DFT results

Compound	Symmetry	Case	Theory	Result
ordered PdS0.5Se0.5	P-4m2	-	rSCAN	mean density of states in a window of roughly ±0.2 eV centred on E_F 0.270 states/eV per atom; average Fermi velocity 1.981 10⁵ m/s
Ba2Zn4AlGaGe2	Amm2	in the unit cell of Ba2Zn4AlGaSn2	HSE06	mean density of states in a window of roughly ±0.2 eV centred on E_F 0.294 states/eV per atom